At the DFT (r2SCAN) level, Sr2ScAlO5 [Cmc2_1, orthorhombic] (at 600 K) shows a κ-weighted median phonon group velocity for transport along the least conductive direction of 2.3 km/s and a median phonon scattering time for heat-carrying modes in the direction of poorest heat conduction of 4.4 ps.
At the r2SCAN+rVV10 level, AlSe [P6_3/mmc, hexagonal] shows an average on-site force constant of Al of 154 N/m and an average on-site force constant of Se of 134 N/m.
According to DFT (r2SCAN), NiCr2Se4 [C2/m, monoclinic] has a centroid of the phonon DOS of 172 cm⁻¹, a Debye temperature from the mean phonon frequency of 331 K, a largest phonon DOS gap of 19 cm⁻¹, a vibrational energy at 0 K of 32.1 meV/atom and a cv at 298 K of 0.342 kJ/(kg K).
According to DFT (r2SCAN), ZnGe(SO4)3 [R3c, rhombohedral] has an ordinary refractive index of 1.629 and a refractive index for light polarized along the c axis of 1.643.
According to DFT (r2SCAN), KSrBe2(BO3)2F [P6_3/m, hexagonal] has a theoretical band-gap energy of 5.52 eV.
According to r2SCAN+rVV10, La3AuGeSe7 [P6_3, hexagonal] has a vibrational Helmholtz free energy at 50 K of 24 meV/atom, a vibrational Helmholtz free energy at 100 K of 18 meV/atom, a vibrational Helmholtz free energy at 200 K of -7 meV/atom, a vibrational Helmholtz free energy at 298 K of -43 meV/atom, a vibrational Helmholtz free energy at 600 K of -197 meV/atom and a vibrational Helmholtz free energy at 1000 K of -461 meV/atom.
At the DFT (r2SCAN) level, Ta2Mo2C3 [C2/m, monoclinic] shows an ω_max of 731 cm⁻¹, a centroid of the phonon DOS of 366 cm⁻¹, a Debye temperature from the mean phonon frequency of 701 K, a largest phonon DOS gap of 317 cm⁻¹, a vibrational energy at 0 K of 68.0 meV/atom and a cv at 298 K of 0.221 kJ/(kg K).
According to HSE06 with spin–orbit coupling, n-type carriers in CaSiF6 [Fm-3m, cubic] has a Seebeck coefficient at 600 K and a carrier concentration of 1e+18 cm⁻³ of -524 μV/K, a Seebeck coefficient at 600 K and a carrier concentration of 1e+19 cm⁻³ of -327 μV/K and a Seebeck coefficient at 600 K and a carrier concentration of 1e+20 cm⁻³ of -146 μV/K.
According to r2SCAN with spin–orbit coupling, BaCu2SiS4 [I222, orthorhombic] has an intrinsic Saa(900 K) of -370 μV/K, a Sb (undoped, 900 K) of 133 μV/K and a thermoelectric power of the undoped crystal parallel to the c axis at 900 K of -324 μV/K.
According to DFT (r2SCAN), CdAsP [I212121] (at 600 K) has a median free path of the heat carriers of 32 nm, a median group velocity of heat-carrying phonons of 2.0 km/s and a thermal-conductivity-weighted median phonon lifetime of 16 ps.
According to DFT (r2SCAN), SrZnOS [P6_3mc, hexagonal] has an average LO phonon energy of 45 meV.
At the PBEsol with spin–orbit coupling level, Ba5Ga5Sn [P-6m2, hexagonal] shows a TCR at 300 K of 0.34 % per K, an electrical resistivity at 77 K of 20 uOhm cm, a resistivity of a 8 nm nanowire along the most favorable of the three axes at 300 K of 110 uOhm cm, a current-weighted carrier mean free path ℓ (300 K) of 5.4 nm, a Drude relaxation time at 300 K of 8.6 fs and a Wiedemann–Franz electronic thermal conductivity at 300 K of 7.8 W/(m K).
At the r2SCAN with spin–orbit coupling level, n-type carriers in SrP3 [C2/m, monoclinic] (remark: The undoped crystal's own electrons and holes change the coefficient by 10 μV/K or more up to 10¹⁹ per cm³ at 300 K, up to 10¹⁹ at 600 K and up to 10²⁰ at 900 K, and the second set's often at heavier doping and lower temperature too. Those values, of which some even have their sign reversed, hang on the gap, and on giving electrons and holes the same relaxation time. r2SCAN can close a real gap. HSE06 gives these bands a gap of 0.31 eV) shows a Seebeck coefficient at 300 K and a carrier concentration of 1e+18 cm⁻³ of 13 μV/K, a Seebeck coefficient at 300 K and a carrier concentration of 1e+19 cm⁻³ of -78 μV/K and a Seebeck coefficient at 300 K and a carrier concentration of 1e+20 cm⁻³ of -60 μV/K.
At the DFT (r2SCAN) level, MgZnPdO4 [Imma] shows a max. polar LO freq. of 687 cm⁻¹.
According to r2SCAN with spin–orbit coupling, Zr2NiRuBi2 [I-42d, tetragonal] (remark: The undoped crystal's own electrons and holes change the coefficient by 10 μV/K or more up to 10¹⁸ per cm³ at 600 K and up to 10¹⁹ at 900 K, and the second set's often at heavier doping and lower temperature too. Those values, of which some even have their sign reversed, hang on the gap, and on giving electrons and holes the same relaxation time. HSE06 gives these bands a gap of 0.67 eV) has an intrinsic carrier conc. (T = 300 K) of 7.7e+14 per cm³, an intrinsic carrier conc. (T = 600 K) of 5e+17 per cm³ and an intrinsic carrier conc. (T = 900 K) of 6.8e+18 per cm³.
At the hybrid DFT (HSE06) level, n-type carriers in NaHoS2 [R-3m, rhombohedral] shows a Seebeck coefficient at 900 K and a carrier concentration of 1e+18 cm⁻³ of -674 μV/K, a Seebeck coefficient at 900 K and a carrier concentration of 1e+19 cm⁻³ of -476 μV/K, a Seebeck coefficient at 900 K and a carrier concentration of 1e+20 cm⁻³ of -282 μV/K and a Seebeck coefficient at 900 K and a carrier concentration of 1e+21 cm⁻³ of -114 μV/K.
At the r2SCAN+U+rVV10 level, Rb3W2Cl9 [P63/mmc] shows a percent expansion of the a axis for 1% volume expansion of 0.29 and a percentage lattice strain Δc/c at 1% volume dilatation of 0.43.
According to r2SCAN+rVV10, CsNdHgSe3 [Cmcm, orthorhombic] has a √⟨u_a²⟩ of Cs at 298 K of 0.144 Å, a b-axis RMS displacement of Cs at 298 K of 0.134 Å, a root-mean-square displacement of cesium along the c axis at 298 K of 0.187 Å, a √⟨u_a²⟩ of Nd at 298 K of 0.096 Å, a b-axis RMS displacement of Nd at 298 K of 0.131 Å and a root-mean-square displacement of neodymium along the c axis at 298 K of 0.101 Å.
According to HSE06 with spin–orbit coupling, electrons in LiAgV2O4F4 [P2/c] (remark: The electrons are so heavy that they may hop rather than move in bands, which the calculation assumes) has a Seebeck coefficient at 300 K and a carrier concentration of 1e+18 cm⁻³ of -830 μV/K, a Seebeck coefficient at 300 K and a carrier concentration of 1e+19 cm⁻³ of -632 μV/K, a Seebeck coefficient at 300 K and a carrier concentration of 1e+20 cm⁻³ of -433 μV/K and a Seebeck coefficient at 300 K and a carrier concentration of 1e+21 cm⁻³ of -235 μV/K.
According to r2SCAN and r2SCAN+rVV10, BaAg2ZrS4 [I222, orthorhombic] has an ε_inf of 6.52, an ionic contribution to the dielectric constant of 6.20, an index of refraction of 2.55, a n_max − n_min of 0.080, a sub-bandgap reflectance of 0.191 and an electronic contribution to the polarizability of 30.6 Å³ per formula unit.
At the DFT (r2SCAN) level, Ba4InTaO8 [Cmmm, orthorhombic] shows an average LO phonon energy of 56 meV.
At the DFT (r2SCAN) level, ZnInAlO4 [Cmcm, orthorhombic] shows a vibrational Helmholtz free energy at 50 K of 71 meV/atom, a vibrational Helmholtz free energy at 100 K of 70 meV/atom, a vibrational Helmholtz free energy at 200 K of 61 meV/atom, a vibrational Helmholtz free energy at 298 K of 46 meV/atom, a vibrational Helmholtz free energy at 600 K of -36 meV/atom and a vibrational Helmholtz free energy at 1000 K of -200 meV/atom.
According to r2SCAN with spin–orbit coupling, n-type carriers in Sr2Ta2O7 [Cmcm, orthorhombic] has a Seebeck coefficient at 600 K and a carrier concentration of 1e+18 cm⁻³ of -590 μV/K, a Seebeck coefficient at 600 K and a carrier concentration of 1e+19 cm⁻³ of -392 μV/K, a Seebeck coefficient at 600 K and a carrier concentration of 1e+20 cm⁻³ of -202 μV/K and a Seebeck coefficient at 600 K and a carrier concentration of 1e+21 cm⁻³ of -79 μV/K.
According to r2SCAN+U, Sr2NiSbO6 [I4/m] (at 300 K) has a median free path of the heat carriers of 13 nm, a median group velocity of heat-carrying phonons of 2.8 km/s and a thermal-conductivity-weighted median phonon lifetime of 4.3 ps.
At the r2SCAN+rVV10 level, BaGaAlTe4 [P4/nbm, tetragonal] (at 300 K) shows a median free path of the heat carriers of 38 nm, a median group velocity of heat-carrying phonons of 1.6 km/s and a thermal-conductivity-weighted median phonon lifetime of 23 ps.
According to HSE06 with spin–orbit coupling, holes in CaTe3O8 [C2/c] has a peak relaxation-time-normalized power factor at 300 K of 27 ×10¹⁰ W/(m K² s), a peak relaxation-time-normalized power factor at 600 K of 40 ×10¹⁰ W/(m K² s) and a peak relaxation-time-normalized power factor at 900 K of 47 ×10¹⁰ W/(m K² s).
At the DFT (r2SCAN) level, EuSnSbO6 [P312, trigonal] (at 300 K) shows a single-grain lattice thermal conductivity κl (a axis, 100 nm grain) of 6.5 W/(m K), a grain-interior phonon thermal conductivity parallel to b at 100 nm grain size of 6.5 W/(m K) and a lattice thermal conductivity along the c axis within a single 100 nm grain of 5.2 W/(m K).
At the r2SCAN with spin–orbit coupling level, Sn3As4 [P-43m, cubic] (remark: The undoped crystal's own electrons and holes change the coefficient by 10 μV/K or more up to 10¹⁹ per cm³ at 900 K, and the second set's often at heavier doping and lower temperature too. Those values hang on the gap, and on giving electrons and holes the same relaxation time. r2SCAN usually makes a gap too narrow. HSE06 gives these bands a gap of 1.09 eV) shows a thermopower S (undoped, T = 600 K) of -258 μV/K and a thermopower S (undoped, T = 900 K) of -170 μV/K.
At the DFT (r2SCAN) level, Ag2ZnSiO4 [Pc] shows a percent expansion of the a axis for 1% volume expansion of 0.17, a relative change in lattice constant b (%) for a volume expansion of 1% of 0.65 and a percentage lattice strain Δc/c at 1% volume dilatation of 0.24.
At the r2SCAN+U and HSE06 level, LiVP2O7 [P21] (remark: signs depend on the cell's orientation) shows a piezoelectric coefficient d14 of 0.7 pC/N, a piezoelectric coefficient d16 of 1.4 pC/N, a piezoelectric coefficient d21 of 1.1 pC/N, a piezoelectric coefficient d22 of 0.9 pC/N, a piezoelectric coefficient d23 of 2.1 pC/N and a piezoelectric coefficient d25 of 2.8 pC/N.
According to DFT (r2SCAN), Ca2Pt3Al9 [Cmcm] (remark: without LO-TO splitting) has a maximum zone-center phonon frequency (no LO-TO splitting) of 409 cm⁻¹.
At the r2SCAN+rVV10 level, Ca4Sb2Te [I-42d, tetragonal] (at 300 K) shows a single-grain lattice thermal conductivity κl (a axis, 100 nm grain) of 1.3 W/(m K), a grain-interior phonon thermal conductivity parallel to b at 100 nm grain size of 1.3 W/(m K) and a lattice thermal conductivity along the c axis within a single 100 nm grain of 1.5 W/(m K).